First-principles data

[PBEsol+DMFT] Mn2CoGa in P4mm: largest lasting moment of a d shell in the paramagnet = 3.419 μB, largest instantaneous moment of a d shell = 3.609 μB
[PBEsol+DMFT] TaTiN2 in Cmc2_1: largest lasting moment of a d shell in the paramagnet = 0.134 μB, largest instantaneous moment of a d shell = 1.434 μB, mass enhancement of the quasiparticles = 1.105
[PBEsol+DMFT] Mn2GaSi in P4/mmm, constrained to the Mn2AlSi lattice: largest lasting moment of a d shell in the paramagnet = 1.035 μB, largest instantaneous moment of a d shell = 2.135 μB, mass enhancement of the quasiparticles = 2.226
[PBEsol+DMFT] Sc3OsRuAu in I4/mmm: largest lasting moment of a d shell in the paramagnet = 0.037 μB, largest instantaneous moment of a d shell = 1.428 μB, mass enhancement of the quasiparticles = 1.022
[PBEsol+DMFT] Ta3V2 in I4/mmm: largest lasting moment of a d shell in the paramagnet = 0.483 μB, largest instantaneous moment of a d shell = 1.904 μB, mass enhancement of the quasiparticles = 1.260
[PBEsol+DMFT] TaWMo4 in Cmmm: largest lasting moment of a d shell in the paramagnet = 0.000 μB, largest instantaneous moment of a d shell = 1.730 μB, mass enhancement of the quasiparticles = 1.059
[PBEsol+DMFT] NiCuTe in F-43m, -2% biaxial strain in the (001) plane: largest lasting moment of a d shell in the paramagnet = 0.066 μB, largest instantaneous moment of a d shell = 0.926 μB, mass enhancement of the quasiparticles = 1.202
[PBEsol+DMFT] VAg2 in P6/mmm (remark: not the ground state): largest lasting moment of a d shell in the paramagnet = 2.815 μB, largest instantaneous moment of a d shell = 3.174 μB
[PBEsol+DMFT] TaRu2Si in P4/mmm: largest lasting moment of a d shell in the paramagnet = 0.067 μB, largest instantaneous moment of a d shell = 1.454 μB, mass enhancement of the quasiparticles = 1.066
[PBEsol+DMFT] Cr2FeCo3Ga2C2 in Fmmm: largest lasting moment of a d shell in the paramagnet = 1.216 μB, largest instantaneous moment of a d shell = 2.200 μB, mass enhancement of the quasiparticles = 2.356
[PBEsol+DMFT] Pd3Ag2AuO6 in P2/m: largest lasting moment of a d shell in the paramagnet = 0.038 μB, largest instantaneous moment of a d shell = 0.855 μB, mass enhancement of the quasiparticles = 1.015
[PBEsol+DMFT] WMoRhPt in Pmmm: largest lasting moment of a d shell in the paramagnet = 0.167 μB, largest instantaneous moment of a d shell = 1.755 μB, mass enhancement of the quasiparticles = 1.099
[PBEsol+DMFT] AgCoZnGa in F-43m, on the lattice of IrCoZnGa: largest lasting moment of a d shell in the paramagnet = 0.372 μB, largest instantaneous moment of a d shell = 1.360 μB, mass enhancement of the quasiparticles = 1.572
[PBEsol+DMFT] MnNi3Ga2 in P-3m1, +1.5% biaxial strain in the (0001) plane, other dimensions held: largest lasting moment of a d shell in the paramagnet = 3.568 μB, largest instantaneous moment of a d shell = 3.716 μB
[PBEsol+DMFT] A15 V3Ge in Pm-3n, [001]–[110] shear strain: +3.6%: largest lasting moment of a d shell in the paramagnet = 0.311 μB, largest instantaneous moment of a d shell = 1.889 μB, mass enhancement of the quasiparticles = 1.321
[PBEsol+DMFT] Li2NaNbSe4 in I-42m: largest lasting moment of a d shell in the paramagnet = 0.000 μB, largest instantaneous moment of a d shell = 1.663 μB
[PBEsol+DMFT] NiSnF6 in R-3, uniaxially strained by -3% along [0001]: largest lasting moment of a d shell in the paramagnet = 1.930 μB, largest instantaneous moment of a d shell = 1.948 μB
[PBEsol+DMFT] RhAl (rhodium aluminide) in P4/mmm: largest lasting moment of a d shell in the paramagnet = 0.034 μB, largest instantaneous moment of a d shell = 1.121 μB, mass enhancement of the quasiparticles = 1.070
[PBEsol+DMFT] In2Sc5TiAg4 in I4/mmm: largest lasting moment of a d shell in the paramagnet = 1.476 μB, largest instantaneous moment of a d shell = 2.069 μB
[PBEsol+DMFT] BaTiO3 (barium titanium oxide) in R-3, constrained to the BaZrO3 lattice: largest lasting moment of a d shell in the paramagnet = 0.050 μB, largest instantaneous moment of a d shell = 1.179 μB
[PBEsol+DMFT] LaMnSbO6 in P312, -3% (10-10) biaxial strain: largest lasting moment of a d shell in the paramagnet = 2.957 μB, largest instantaneous moment of a d shell = 3.156 μB
[PBEsol+DMFT] YNiGa2 in R-3m: largest lasting moment of a d shell in the paramagnet = 0.057 μB, largest instantaneous moment of a d shell = 0.997 μB, mass enhancement of the quasiparticles = 1.128
[PBEsol+DMFT] RuRh2Pt in I-4m2: largest lasting moment of a d shell in the paramagnet = 0.201 μB, largest instantaneous moment of a d shell = 1.628 μB, mass enhancement of the quasiparticles = 1.200
[PBEsol+DMFT] Mg2V3O8 in P63mc, on the lattice of Mg2Mo3O8: largest lasting moment of a d shell in the paramagnet = 0.721 μB, largest instantaneous moment of a d shell = 1.585 μB, mass enhancement of the quasiparticles = 2.232
[PBEsol+DMFT] V3Zn6Al2Ga in C2/m, -1.5% biaxial strain in the (001) plane: largest lasting moment of a d shell in the paramagnet = 0.297 μB, largest instantaneous moment of a d shell = 1.943 μB, mass enhancement of the quasiparticles = 1.317
[PBEsol+DMFT] TiTaC2 in R3m: largest lasting moment of a d shell in the paramagnet = 0.067 μB, largest instantaneous moment of a d shell = 1.487 μB, mass enhancement of the quasiparticles = 1.017
[PBEsol+DMFT] Pb4ZnCuO6 in C2/m, constrained to the Ba4ZnCuO6 lattice: largest lasting moment of a d shell in the paramagnet = 0.787 μB, largest instantaneous moment of a d shell = 0.927 μB
[PBEsol+DMFT] Ta4Mn in P-1: largest lasting moment of a d shell in the paramagnet = 0.149 μB, largest instantaneous moment of a d shell = 1.831 μB, mass enhancement of the quasiparticles = 1.049
[PBEsol+DMFT] α-vanadia in Pmmn, [010]–[100] shear strain: +2.25%: largest lasting moment of a d shell in the paramagnet = 0.039 μB, largest instantaneous moment of a d shell = 1.461 μB
[PBEsol+DMFT] hexagonal close-packed titanium, +1% (10-10) biaxial strain: largest lasting moment of a d shell in the paramagnet = 0.140 μB, largest instantaneous moment of a d shell = 1.678 μB, mass enhancement of the quasiparticles = 1.208
[PBEsol+DMFT] Hf3ZrPd2 in P4mm: largest lasting moment of a d shell in the paramagnet = 0.031 μB, largest instantaneous moment of a d shell = 0.810 μB, mass enhancement of the quasiparticles = 1.008
[PBEsol+DMFT] PdSi2 in I4/mcm: largest lasting moment of a d shell in the paramagnet = 0.008 μB, largest instantaneous moment of a d shell = 0.794 μB, mass enhancement of the quasiparticles = 1.010